Calculated properties

BaCdPt (#129) was studied in r2SCAN meta-GGA, where its heat of formation equals -0.66 eV per atom.